{"compound": "RuTiBa₄O₈", "space_group": "Cmmm, orthorhombic", "method": "r2SCAN", "average volume per atom [Å^3/atom]": 15.4}